Compound; Case; Theory; Mean bond length d_C–Si from the defect C to its 3 nearest Si atoms (64-atom host supercell, 1×1×1 k-mesh) [Å]; Total spin moment m_spin [μB]
diamond cubic Si; substitutional C dopant next to a substitutional Zn dopant, trigonal C_3v center, charge q = -2; r2SCAN; 1.946; 0